Simulation summary

## LiF [I4/mmm], Cd substituting for Li, under +0.5% of biaxial strain in the (001) plane, 1 in 16
PBE results
substitutional energy: 5.72 eV